Computed values

rock-salt ScS, hafnium atom occupying a scandium lattice site, sublattice concentration 1/16
functional: AM05
remark: doubtful: it includes the strain energy of another functional's geometry
substitution energy: 1.33 eV

Zr2Pt3Se10 (space group P-3m1, #164), arsenic atom occupying a selenium lattice site (site 4 of 5), sublattice concentration 1/30
functional: HSE06+D3(BJ)
substitution energy: 1.77 eV

HfTa2AlC2 (space group P63/mmc), Ge substituting for C, 1 in 16
functional: DFT (PBEsol)
substitution energy: 4.25 eV

Au5GaSn4 (space group P1, #1), arsenic atom occupying a tin lattice site (site 2 of 4), sublattice concentration 1/12
functional: HSE06 hybrid DFT
remark: doubtful: it includes the strain energy of another functional's geometry
substitution energy: 0.61 eV

CdSnP2 chalcopyrite, fluorine atom occupying a phosphorus lattice site, sublattice concentration 1/16
functional: HSE06 hybrid DFT
substitution energy: -1.70 eV

TiO (space group P-62m, #189), platinum atom occupying a titanium lattice site (6-fold site), sublattice concentration 1/18
functional: r2SCAN meta-GGA
substitution energy: 6.57 eV

CaPtSi (space group P213), Sn substituting for Si, 1 in 16
functional: mBEEF
remark: doubtful: it includes the strain energy of another functional's geometry
substitution energy: 0.60 eV

Hf4SiN2 (space group Cmcm), In substituting for Si, 1 in 4
functional: HSE06 hybrid DFT
substitution energy: 2.07 eV